Computed values

GGA-PBEsol run on LaAu2AgZn2 (P-3m1) finished: volume = 19.5 Å^3/atom